Relaxed structures from a DFT study of these cases:
- the reaction Sn(HCOO)2* + F* + HCOOH(g) → Sn(HCOO)3* + HF(g) at a top Sn atom (originally bonded to 6 F) on SnF4(001)
- the reaction Sn(HCOO)3* + F* → Sn vacancy + SnF(HCOO)3(g) at a top Sn atom (originally bonded to 6 F) on SnF4(001)
- the reaction Sn* + 4 F* → Sn vacancy + SnF4(g) at a top Sn atom (originally bonded to 6 F) on SnF4(001)
- the reaction Sn* + 4 F* + 3 HCOOH(g) → Sn vacancy + SnF(HCOO)3(g) + 3 HF(g) at a top Sn atom (originally bonded to 6 F) on SnF4(001)
- the etch reaction SnF4(s) + 3 HCOOH(g) → SnF(HCOO)3(g) + 3 HF(g) of bulk SnF4 (I4/mmm)
- a top Sn atom (originally bonded to 6 F) carrying 2 HCOO (the surface has 2 F fewer) on SnF4(001)
- a top Sn atom (originally bonded to 6 F) carrying 3 HCOO (the surface has 3 F fewer) on SnF4(001)

They can include metastable forms and reference structures, such as a clean host or a free molecule. Learned potentials proposed many of the starting structures, and made any amorphous part.

A slab (3 C, 117 F, 3 H, 6 O and 30 Sn atoms), relaxed in r2SCAN+rVV10 with the first 40 atoms held:
159
Lattice="12.8433 0 0 0.0001 12.8432 0 0 0 30" pbc="T T F"
F 6.421 -0.001 6
F 2.568 1.284 6
F 11.558 2.568 6
F 7.705 3.852 6
F 3.853 5.136 6
F 0 6.421 6
F 8.99 7.705 6
F 5.137 8.99 6
F 1.284 10.274 6
F 10.274 11.558 6
Sn 6.421 -0.001 7.871
F 4.495 0.642 7.851
F 10.916 0.641 7.852
Sn 2.568 1.284 7.872
F 0.641 1.926 7.852
F 7.064 1.926 7.851
Sn 11.558 2.568 7.872
F 3.21 3.21 7.852
F 9.632 3.211 7.852
Sn 7.705 3.852 7.872
F 5.779 4.495 7.852
F 12.201 4.494 7.852
Sn 3.852 5.137 7.872
F 1.926 5.779 7.852
F 8.348 5.779 7.852
Sn -0.001 6.421 7.871
F 4.495 7.063 7.851
F 10.916 7.063 7.852
Sn 8.99 7.705 7.872
F 0.642 8.347 7.852
F 7.063 8.348 7.852
Sn 5.137 8.989 7.872
F 3.21 9.632 7.852
F 9.633 9.632 7.852
Sn 1.284 10.274 7.872
F 5.779 10.916 7.852
F 12.201 10.916 7.852
Sn 10.274 11.558 7.872
F 1.927 12.2 7.852
F 8.348 12.2 7.852
F 0.019 0 9.78
F 6.422 0.001 9.76
F 2.571 1.273 9.76
F 8.962 1.286 9.774
F 11.558 2.57 9.762
F 1.289 3.845 9.81
F 7.698 3.852 9.762
F 3.851 5.125 9.763
F 10.273 5.148 9.796
F 0.005 6.428 9.76
F 6.4 6.42 9.812
F 2.578 7.695 9.825
F 8.982 7.712 9.76
F 5.135 8.988 9.762
F 11.567 8.992 9.808
F 1.294 10.274 9.76
F 7.702 10.282 9.824
F 10.274 11.565 9.763
F 5.133 2.548 9.852
F 3.857 11.56 9.87
F 10.915 0.652 11.631
Sn 0.003 -0.001 11.668
Sn 8.994 1.294 11.662
F 0.657 1.921 11.709
Sn 5.124 2.556 11.742
F 3.171 3.111 11.725
F 9.617 3.23 11.664
Sn 1.277 3.851 11.701
F 5.765 4.488 11.708
F 12.204 4.531 11.672
Sn 10.276 5.15 11.687
F 1.921 5.772 11.692
F 8.361 5.827 11.672
Sn 6.419 6.412 11.701
F 10.923 7.074 11.69
Sn 2.563 7.695 11.715
F 7.033 8.349 11.721
F 0.647 8.368 11.726
Sn 11.561 8.997 11.699
F 3.191 9.615 11.725
F 9.635 9.635 11.669
Sn 7.707 10.269 11.714
F 5.798 10.931 11.742
F 12.27 10.899 11.676
F 1.931 12.218 11.743
F 8.315 12.218 11.745
F 4.522 0.617 11.794
F 7.054 1.893 11.751
F 4.493 7.05 11.754
Sn 3.85 11.541 11.761
F 12.758 0.045 13.548
F 9.037 1.31 13.547
F 10.402 11.49 13.513
F 5.151 2.537 13.627
F 11.55 2.716 13.577
F 1.238 3.876 13.586
F 7.745 3.979 13.576
F 3.751 4.912 13.593
F 10.266 5.199 13.576
F 6.457 6.402 13.591
F 2.534 7.677 13.601
F 11.551 9.008 13.588
F 7.727 10.259 13.6
F 3.904 11.444 13.63
F 12.821 6.482 13.717
F 9.031 7.817 13.673
F 5.087 8.998 13.833
F 1.329 10.503 13.948
F 2.593 0.927 14.043
F 6.074 12.666 14.793
F 10.966 0.724 15.341
F 4.427 6.766 15.333
F 8.494 12.191 15.318
F 7.278 2.051 15.441
Sn 10.414 11.628 15.396
Sn 11.588 2.697 15.467
F 9.659 3.343 15.523
Sn 7.738 4.011 15.464
F 5.743 4.388 15.501
Sn 3.736 4.867 15.485
F 0.654 2.177 15.554
F 3.037 3.019 15.644
F 1.894 5.734 15.615
F 8.429 5.895 15.583
Sn 0.032 6.576 15.603
Sn 8.998 7.843 15.558
F 7.013 8.241 15.596
F 0.663 8.475 15.648
F 12.128 4.637 15.666
F 10.923 7.223 15.659
Sn 4.978 8.662 15.69
F 9.519 9.812 15.693
F 3.08 9.274 15.848
Sn 1.365 10.496 15.837
F 12.034 10.59 15.786
Sn 2.341 0.968 15.917
F 0.719 12.5 15.964
F 2.965 11.81 16.088
Sn 7.007 0.291 16.373
O 5.698 10.48 16.394
O 4.406 1.013 16.536
F 11.412 2.435 17.334
F 7.689 3.985 17.347
F 3.877 4.899 17.367
F 8.928 7.895 17.442
C 6.429 10.505 17.417
O 10.296 12.057 17.394
O 8.713 0.841 17.502
F 0.023 6.517 17.479
F 5.017 8.089 17.505
C 4.855 1.559 17.572
F 1.2 10.275 17.696
O 7.057 11.555 17.732
F 2.02 1.324 17.754
C 9.715 0.218 17.921
O 6.078 1.401 17.872
H 6.543 9.63 18.064
H 4.233 2.173 18.227
H 10.157 0.564 18.86

A molecule (3 C, 1 F, 3 H, 6 O and 1 Sn atoms), relaxed in r2SCAN+rVV10:
14
pbc="F F F"
Sn 0.346 -0.314 0.071
F 1.752 -1.596 0.128
O -0.855 -1.082 1.692
C -1.433 -1.91 0.926
O -1.139 -1.947 -0.293
H -2.188 -2.585 1.338
O 1.049 1.002 1.631
C 1.798 1.628 0.822
O 1.824 1.299 -0.388
H 2.413 2.453 1.19
O -1.178 1.059 -0.603
C -0.909 0.777 -1.814
O -0.01 -0.053 -2.086
H -1.471 1.269 -2.613
